DFT results

Crystal  Space group  experiment  Method  Remark  Result
MgBe₂P₂  P-3m1  -  the RPA on formation and cohesion (on r2SCAN's orbitals)  -  formation energy by the RPA -0.62 eV per atom; cohesive energy by the RPA 3.51 eV per atom
Mg₄TeSe₃  R-3m  -  the RPA on formation and cohesion (on r2SCAN's orbitals)  -  formation energy by the RPA -1.38 eV per atom; cohesive energy by the RPA 3.23 eV per atom
Ca₂TiO₄  I4/mmm  -  the RPA on formation and cohesion (on r2SCAN's orbitals)  from hcp Ti  formation energy by the RPA -3.29 eV per atom
rock-salt ZrC  Fm-3m  formation enthalpy = -197 kJ/mol (cubic)  the RPA on formation and cohesion (on r2SCAN's orbitals)  from hcp Zr  formation energy by the RPA -1.00 eV per atom
SrZr(BO3)2  R-3  -  the RPA on formation and cohesion (on r2SCAN's orbitals)  from hcp Zr  formation energy by the RPA -3.172 eV per atom
HgAsP  I212121  -  the RPA on formation and cohesion (on r2SCAN's orbitals)  from grey As  formation energy by the RPA 0.081 eV per atom
antiperovskite Sc3InN  Pm-3m  -  the RPA on formation and cohesion (on r2SCAN's orbitals)  from fcc In  formation energy by the RPA -1.16 eV per atom
PdSn  Pm-3m  -  the RPA on formation and cohesion (on r2SCAN's orbitals)  from white Sn  formation energy by the RPA -0.43 eV per atom
SrV2H6  P6/mmm  -  the RPA on formation and cohesion (on r2SCAN's orbitals)  -  formation energy by the RPA -0.27 eV per atom
As₂TeSe₂  C2/m  -  the RPA on formation and cohesion (on r2SCAN's orbitals)  from grey As  formation energy by the RPA -0.08 eV per atom
Mn₃FeS₆  R-3  -  the RPA on formation and cohesion (on r2SCAN's orbitals)  from α-Mn  formation energy by the RPA -0.74 eV per atom
rock-salt TiN  Fm-3m  formation enthalpy = -336.2 kJ/mol (B1, 298 K)  the RPA on formation and cohesion (on r2SCAN's orbitals)  from hcp Ti  formation energy by the RPA -1.765 eV per atom
Ag2MgSnS4  P-42m  -  the RPA on formation and cohesion (on r2SCAN's orbitals)  from white Sn  formation energy by the RPA -0.67 eV per atom
CuBSeS  Cc  -  the RPA on formation and cohesion (on r2SCAN's orbitals)  -  formation energy by the RPA -0.38 eV per atom; cohesive energy by the RPA 3.86 eV per atom
β-KSiH3  Pnma  -  the RPA on formation and cohesion (on r2SCAN's orbitals)  -  formation energy by the RPA -0.17 eV per atom
AlSi₂P  I-42d  -  the RPA on formation and cohesion (on r2SCAN's orbitals)  -  formation energy by the RPA -0.03 eV per atom; cohesive energy by the RPA 3.91 eV per atom